Simulation summary

Task: estimate the binary-encounter-Bethe (BEB) theory on Hartree-Fock orbitals with an ωB97M-V threshold result for gaseous P(iPr)3 (name: triisopropylphosphine) (remark: not checked against measurements).
Answer: electron energy at the peak of the ionization cross section 72 eV

Task: estimate the r2SCAN + T-matrix and Boltzmann transport result for a titanium substitutional on indium (Ti_In) in w-indium(III) nitride (defect charge +1, conc. 1E20 cm-3, w/o free-carrier scattering, directional avg.) (remark: this method missed its lab check on dopants that give free carriers; the defect's scattering is probably a little low).
Answer: lattice thermal conductivity at 300 K (free paths limited by boundaries to 20 nm) 9.93 W/(m K), lattice thermal conductivity at 300 K (free paths limited by boundaries to 100 nm) 21.9 W/(m K) and lattice thermal conductivity at 300 K (free paths limited by boundaries to 1000 nm) 42.8 W/(m K)

Q: What does r2SCAN molecular dynamics give for the recoil ejection of HfF from the surface of rearranged form of amorphous HfO2 with F, then modified (O replaced by 2 F: 0.8 per nm²) (outward normal recoil of the entire HfF group, E = 16.41 eV (2 Hf-O + 5 Hf-F bonds to the substrate, Hf depth 1.77 Å from the topmost atom), 1.19 nm² lateral cell, 0 K, 1 trajectory, ejected fragment = kicked atoms + ligands carried along − any that split off) (remark: may be off, as the trajectory didn't conserve energy well; a learned potential made the glass)?
A: The magnetic moment within the departing fragment's atomic spheres (at 136.73 fs) is 0.00 μB, the magnetic moment within the departing fragment's atomic spheres (at 163.44 fs) is 0.00 μB, the magnetic moment within the departing fragment's atomic spheres (at 189.04 fs) is 0.00 μB and the magnetic moment within the departing fragment's atomic spheres (at 213.04 fs) is 0.00 μB.

Q: What does r2SCAN + Kubo-Greenwood on PBEsol geometries give for a random distribution of Ir on the Cu sublattice of copper dialuminide [I4/mcm] (mean over directions with stationary atoms, defect-to-lattice-site ratio 2.9:100, or 9% of the copper positions)?
A: The residual resistivity is 12.3 μΩ cm and the residual resistivity per defect concentration is 4.3 μΩ cm per % of sites.

Task: estimate the r2SCAN+rVV10 result for an unsupported (101) thin film of I41/amd anatase TiO2 with a thickness of 6 metal-atom layers (2×1 surface cell, unpassivated surfaces, 1 Ba_Ti and 1 V_O per 39 Å² supercell, dopants in the central layers of the slab) (remark: not checked against measurements).
Answer: mean effective coordination number of Ba 8.5, mean bond length of Ba 2.773 Å, mean Bader charge of Ba 1.63 e, shortest distance from Ba to O vacancy 0.49 Å and mean change in the bond vectors far from the dopants 0.02 Å

Task: estimate the DFT (PBEsol) result for boron arsenide [F-43m] (tensile axis ∥ [211], all other σij = 0) (remark: the same calculation in r2SCAN missed its lab check).
Answer: ideal tensile strength (first peak of the true stress) 30.7 GPa

Q: What does TASK give for As at the Ga site near the interface of pseudomorphic In0.5Ga0.5As on an InP(001) substrate (in In0.5Ga0.5As, 5.2 Å from interface 1, bonded to 4 As atoms) (remark: one site in one model; the same calculation in HSE06 missed its lab check)?
A: The effective correlation energy U (charge +1) is 0.32 eV.

Task: estimate the r2SCAN ΔSCF on r2SCAN+rVV10 geometries result for an O atom (in C4H10GaO3; bonded to H and O; donating an H bond to O) of the adsorbed product of the step O-GaEt2* + O3 → O-GaEt(CH2CH2-OOOH)* (earlier: GaEt3 binds at O-H and loses Et as C2H6) on hydroxylated β-Ga2O3(010), with 5.8 terminal OH and 5.8 bridging OH per nm² (coverage 0.73 per nm²) (remark: its lab check passed, but had no case like this; the product may have lower forms; less sure, as electrons probably drifted into a level that the hole pulls down).
Answer: core-level O 1s binding energy (from the vacuum level of the adsorbate-free surface, calibrated to one measured line) 538.39 eV, core-level O 1s binding-energy shift (relative to the substrate's own line) 2.65 eV and final-state (screening) part of the O 1s shift (relative to the substrate's own line) 0.93 eV

Task: estimate the transition-state theory on HSE06-D3(BJ)//r2SCAN+rVV10 with a ωB97M-V cluster correction result for the reaction I* + H* → HI(g) (recombinative desorption) at two bonded surface atoms (Ge-I and Sn-H) on H-covered Ge(110) surface, apart from the reacting sites (surface supercell of 1.36 nm²) (remark: r2SCAN+rVV10 missed its lab check on barriers; the products lie above the transition state).
Answer: log10 of the rate constant of crossing the barrier in s⁻¹ (300 °C) -2.9, log10 of the rate constant of crossing the barrier in s⁻¹ (400 °C) -0.5 and log10 of the rate constant of crossing the barrier in s⁻¹ (500 °C) 1.3

Q: What does optB86b-vdW on r2SCAN geometries give for vacancy-assisted platinum migration in trimolybdenum silicide [Pm-3n] (Mo-substitutional, in a pair with V_Mo, rich limits at Δμi = 0 or zero vacancy formation energy, whichever is reached first, without other compounds) (remark: the same calculation in r2SCAN missed its lab check; an upper bound; diffusion in real samples may be far faster)?
A: The activation energy of diffusion with equilibrium vacancies (Mo-rich) is 3.79 eV and the activation energy of diffusion with equilibrium vacancies (Si-rich) is 3.38 eV.

Q: What does r2SCAN+rVV10 give for the band of the symmetric Ru-C stretch of CH bonded to two C and Ru (one mode per cell) at the reacting site after the step O-H* + Ru(EtCp)2 → O-Ru(EtCp)* + EtCpH on hydroxylated α-Al2O3(0001), with 15.3 bridging OH per nm² (1.4 nm² cell) (remark: not checked against measurements; the product may have lower forms; less sure, as it couples to atoms that were held)?
A: The infrared intensity (per cell, field normal to the surface) is 2.2 km/mol.

Q: What does RPBE//rev-vdW-DF2 give for *Ir(CH2CHCH2)3 → *Ir(CH2CHCH2)2(CH2CCH2) + *H on CH3C*-precovered Ir(111), 5.0 CH3C* nm⁻² (A = 1.61 nm²) (remark: the barrier may be too low, as DFT didn't follow the whole path; it binds differently on the clean surface; the clean surface's cell may differ in width)?
A: The energy of the transition state less that on the clean surface, both relative to the gas is 1.53 eV.